1. monoclinic Ca<sub>4</sub>Bi<sub>2</sub>AsPO<sub>12</sub> (Cm, #8): OFR2 (remark: doubtful) hole mass (harmonic mean over directions) 7.574 m_e
2. CsTlCu2Cl4 (I222): r²SCAN hole mass (harmonic mean over directions) 2.192 m_e
3. rhombohedral Mg<sub>3</sub>HgTe<sub>3</sub>Se (R3m, #160): mBEEF hole mass (harmonic mean over directions) 0.362 m_e, energy of mixing from Mg3HgTe4 and Mg3HgSe4 in the P-43m structure 7.125 meV/atom
4. monoclinic ScSbSeTe<sub>2</sub> (C2/m, #12): LDA hole mass (harmonic mean over directions) 0.398 m_e
5. MgBeGe2P3Sb (P1): r2SCAN-L hole mass (harmonic mean over directions) 0.276 m_e
6. orthorhombic MgAs<sub>2</sub> (Pna2<sub>1</sub>, #33): TASK hole mass (harmonic mean over directions) 1.045 m_e
7. orthorhombic Sc<sub>2</sub>GaAlAs<sub>4</sub> (Amm2, #38): LAK hole mass (harmonic mean over directions) 0.837 m_e
8. tetragonal NaMg<sub>2</sub>AlS<sub>4</sub> (I-42m, #121): r2SCAN+rVV10 (remark: doubtful) hole mass (harmonic mean over directions) 1.798 m_e
9. tetragonal Cd<sub>4</sub>AsSe<sub>2</sub>I (I-42m, #121): HISS (remark: doubtful) hole mass (harmonic mean over directions) 0.305 m_e
10. tetragonal Tl<sub>2</sub>TaSBr<sub>5</sub> (I4mm, #107): r²SCAN (remark: doubtful) hole mass (harmonic mean over directions) 1.360 m_e
11. B4As3P (P-43m): MGGAC hole mass (harmonic mean over directions) 0.257 m_e, median energy of the optical transitions 6.625 eV
12. trigonal HfP<sub>2</sub>O<sub>6</sub>F<sub>2</sub> (P-3m1, #164): r2SCAN+D3(BJ) (remark: doubtful) hole mass (harmonic mean over directions) 2.229 m_e
13. orthorhombic Pb<sub>5</sub>SnSe<sub>6</sub> (Amm2, #38): r2SCAN+rVV10 (remark: doubtful) hole mass (harmonic mean over directions) 0.230 m_e
14. monoclinic HfZrS<sub>2</sub>Se<sub>2</sub> (C2/m, #12): optB88-vdW hole mass (harmonic mean over directions) 0.675 m_e
15. rhombohedral Ag<sub>3</sub>VS<sub>3</sub>Se (R3m, #160): SCAN hole mass (harmonic mean over directions) 0.702 m_e, median energy of the optical transitions 4.016 eV
16. rhombohedral Sb<sub>2</sub>S<sub>2</sub>Te (R3m, #160), atomically thin sheet, 2 monolayers: PBEsol+D3(BJ)-ATM hole mass (harmonic mean over directions) 0.640 m_e